{"compound": "triclinic Mg3S6SeZn4", "space_group": "P1", "system": "neutral Mg vacancy (VMg) (site 2 of 3), 28-atom cell", "method": "PBEsol", "average outward movement of the atoms coordinating the defect site [Å]": -0.074, "maximum displacement of a host atom from its unrelaxed position [Å]": 0.115}
{"compound": "rhombohedral NiPdSi4", "space_group": "R-3m", "method": "r²SCAN", "mean density of states in a window of roughly ±0.2 eV centred on EF [states/eV per atom]": 0.313}
{"compound": "ε-Ag3Sn", "space_group": "Pmmn", "system": "(001) surface, 5.3 Å film", "method": "PBEsol+SOC", "mean density of states in a window of roughly ±0.2 eV centred on EF [states/eV per atom]": 0.394}
{"compound": "tetragonal Au2Pd", "space_group": "I4/mmm", "method": "PBE", "ΔHf [eV per atom]": -0.1}
{"compound": "monoclinic AlCu2Ga2InO8", "space_group": "Pm", "method": "PBEsol", "remark": "doubtful: it includes the strain energy of another functional's geometry", "E_mix (ref. InGaCuO4 and AlGaCuO4, both R3m) [meV/atom]": 2.313}
{"compound": "(100)-oriented monoclinic Ge4MoV surface", "space_group": "P21/m", "system": "18.9 Å film", "method": "PBE", "remark": "doubtful: it includes the strain energy of another functional's geometry", "γ_surf [J m⁻²]": 1.7}
{"compound": "rhombohedral F4LaRb", "space_group": "R-3m", "method": "PBEsol+D3(BJ)", "Voigt–Reuss–Hill shear modulus [GPa]": 25.47, "Young's modulus (Voigt–Reuss–Hill average) [GPa]": 65.42, "single-crystal elastic constant C11 [GPa]": 97.72, "single-crystal elastic constant C12 [GPa]": 44.20, "single-crystal elastic constant C13 [GPa]": 27.88}
{"compound": "W2MoS4Se2", "space_group": "P3m1", "system": "neutral Se vacancy (site 1 of 2), 36-atom cell", "method": "LDA", "computed energy gap between occupied and unoccupied states [eV]": 0.137}
{"compound": "cubic BaK", "space_group": "Pm-3m", "method": "LDA", "atomic volume [Å³/atom]": 60}
{"compound": "HgZnSSe", "space_group": "R3m", "method": "LDA", "ΔHf [eV per atom]": -0.5}
{"compound": "(010)-oriented orthorhombic LaO4Ta surface", "system": "7.3 Å film", "method": "HSE06@PBE", "E_vac − E_CBM [eV]": 2.4}
{"compound": "trigonal Al2C4Ti3W3", "space_group": "P-3m1", "system": "Hf atom occupying a W lattice site (HfW) (3-fold site), 16.7% Hf", "method": "LDA", "mean density of states in a window of roughly ±0.4 eV centred on EF [states/eV per atom]": 0.385}
{"compound": "OZn", "measured": "band gap 3.2 eV (300 K)", "method": "PW91", "computed smallest direct gap [eV]": 0.941}
{"compound": "trigonal Co3Cu3S4Se2", "space_group": "P3m1", "system": "Cl atom occupying a Se lattice site (ClSe) (3-fold site), 25% Cl", "method": "rVV10", "remark": "doubtful", "unit cell dimension a [Å]": 3.684, "c-axis lattice parameter [Å]": 17.83, "mean dopant–neighbour distance over the 3 closest atoms [Å]": 2.389, "per-atom volume change ΔV/V0 [%]": 2.084}
{"compound": "(0001)-oriented A-type O3Y2 surface", "system": "17.4 Å film", "measured": "O3Y2 (Ia-3): electron affinity 1.84 eV", "method": "LDA", "E_vac − E_CBM [eV]": 2.5}
{"compound": "PbSi2Ge3", "space_group": "P3m1", "system": "(11-20) surface, 8.3 Å film", "method": "PBE", "ionization potential (IP) [eV]": 4.6}